Computed values

With optB88-vdW, we obtain for the neutral Ir vacancy in NiIr₂La₂ [C2/m] (30-atom cell) a N(E) within ~0.4 eV of E_F of 0.722 states/eV per atom. With hybrid DFT (HSE06), we obtain for Al-site Mn in Al₂Pd [Fm-3m] (1 in 32) (remark: doubtful) a N(E) within ~0.4 eV of E_F of 0.296 states/eV per atom.